SCAN gives Ge2HfO8Si (No. 12) a hole mass (harmonic mean over directions) of 1.571 m_e.